Computed values

CsSnH3 in R3m, no. 160, (11-20) face by r2SCAN+rVV10 → IP 4.30 eV
Cs2SnO3 in Cmcm, (110) surface by r2SCAN meta-GGA → IP 3.21 eV
Ga3OCl5 in P-1, (001) surface by r2SCAN+rVV10 → IP 7.09 eV
FeAlN2 in P-4m2, no. 115, (114) face by r2SCAN meta-GGA → IP 4.47 eV
Sc2SnTe4 in Pnma, no. 62, (100) face by r2SCAN meta-GGA → IP 5.06 eV
HgS2 in Pa-3, no. 205, (100) face by r2SCAN meta-GGA → IP 5.08 eV
carbon diselenide in I-42d, no. 122, (110) face by r2SCAN+rVV10 → IP 5.50 eV
LuBiS3 in Pnma, no. 62, (201) face by r2SCAN meta-GGA → IP 5.86 eV